At the DFT-LDA level, manganese disulfide (No. 166) shows a DOS within ~0.2 eV of E$_{F}$ of 0.662 states/eV per atom, an average v$_{F}$ of 2.943 10⁵ m/s, a near-E$_{F}$ spin polarization of -16.36 % and a max. atomic spin moment m$_{s}$ of 2.111 μB. Measurements on MnS2 (pyrite, Pa-3) find an ordered moment of 5 μB (for Mn).

According to optB86b-vdW, Zr$_{2}$CSn (No. 166) has a DOS within ~0.2 eV of E$_{F}$ of 0.531 states/eV per atom and an average v$_{F}$ of 4.710 10⁵ m/s.

According to DFT (PBEsol), CaVMnP$_{2}$ (No. 119) has a DOS within ~0.2 eV of E$_{F}$ of 0.736 states/eV per atom, a near-E$_{F}$ spin polarization of 2.12 %, a polycrystalline shear modulus in the Voigt-Reuss-Hill approximation of 45.14 GPa, a Young's modulus E in the Hill approximation of 113.2 GPa, a C11 of 155.7 GPa and a C12 of 99.20 GPa.

At the SCAN level, Au$_{3}$Li (No. 221) (fixed Au$_{3}$Cu cell) shows a DOS within ~0.2 eV of E$_{F}$ of 0.299 states/eV per atom and an average v$_{F}$ of 7.281 10⁵ m/s.